[r2SCAN meta-GGA] InGaZnO4 (amorphous, low density, 5.53 g/cm³), O atom (bonded to 3 In and 1 Zn; to 2 In and 1 Zn without the defect; 3.92 Å from the defect) at an O vacancy holding one H (charge -1; as H on metal; the missing O was bonded to 3 In and 1 Ga; nearest metals Ga at 1.9 Å, In at 2.6 Å, In at 2.7 Å, In at 3.1 Å and Ga at 3.2 Å) (remark: such values missed their lab check; a learned potential made the glass; metals trap two of the electrons, and in HSE06 such forms are almost never as stable as charge +1; includes a lasting rearrangement of the glass; the sign means little, as η is near 1): oxygen-17 quadrupolar coupling C_Q = -2.50 MHz, asymmetry parameter η of the electric field gradient tensor = 0.94